With RPBE, we obtain for B diffusion along the Σ3 (111)[1-10] symmetric tilt grain boundary in fcc Rh (remark: the same calculation in r2SCAN missed its lab check) an activation energy Q for diffusion parallel to [1-10], incl. any defect formation of 1.59 eV, an activation energy Q for diffusion parallel to [11-2], incl. any defect formation of 1.59 eV, an activation energy in the easiest direction minus the bulk value of -0.45 eV and a segregation-corrected activation energy difference, Q_gb + E_seg − Q_bulk (easiest direction) of -0.45 eV.
Calculations on diffusion of oxygen in bulk iridium with rev-vdW-DF2 (remark: the same calculation in r2SCAN missed its lab check) yield a sum of migration energy and any defect formation energy of 2.54 eV.